Calculated properties

A beryllium-for-gallium substitution next to a beryllium-for-gallium substitution in β-gallium(III) oxide in C2/m was studied in r2SCAN meta-GGA (remark: the host may rearrange around Be_Ga–Be_Ga(+1)), where its ε(+1/0) − Ev equals -0.02 eV.